Q: What does r²SCAN+rVV10 give for hydridodimethylaluminium adsorbed on TiN(100) (clean surface) (surface cell area 1.16 nm²) (remark: not checked against measurements)?
A: The molecular E_ads, negative for exothermic adsorption is -2.58 eV.

Q: What does rev-vdW-DF2//r²SCAN+rVV10 give for tetrakis(dimethylamido)hafnium adsorbed on a full inhibitor layer of (3-aminopropyl)triethoxysilane (bound by APTES + H* → SiC7H18NO2* + C2H6O; 1.4 per nm²) on amorphous SiO2 with 4.1 OH per nm² (1.45 nm² cell) (remark: not checked against measurements; one patch of a glass that a learned potential made; the slab has a lower form)?
A: The molecular E_ads, negative for exothermic adsorption is -0.60 eV.